Compound & Symmetry & System & Method & Result \\
\hline
tetragonal RhPt3Cu12 & #123 & Ni dopant on a Cu site (Ni_Cu) (site 3 of 5), 8.33% Ni doping & r2SCAN meta-GGA & density of states within about 0.4 eV of the Fermi level 0.714 states/eV per atom \\
monoclinic Hf3ZrS7Te & #6 & neutral H at an interstitial site (H_i), 24 atoms/cell & r2SCAN+D3(BJ) & largest shift of a host atom 0.153 Å \\
orthorhombic La3Ag2NiGaSn2 & #38 & - & BEEF-vdW & density of states within about 0.4 eV of the Fermi level 0.703 states/eV per atom; energy of mixing from La3Ag2NiSn3 and La3Ag2NiGa3 in the P-62m structure 0.081 meV/atom \\
paratellurite (TeO2) & - & Co dopant on a Te site (Co_Te), 1/8 substitution & r2SCAN meta-GGA & net spin moment of the cell 3 μB; largest spin moment on one atom 2.108 μB \\